DFT results

We ran PET-OMAD-S (machine-learned potential) on Ga2 Mg1 N4 Sn1 (space group Pmm2, no. 25) and found that its formation enthalpy is -0.46 eV per atom. We ran GGA-PBEsol on Hg3 Pb3 S2 Se4 (space group Cm, no. 8) and found that its formation enthalpy is -0.26 eV per atom.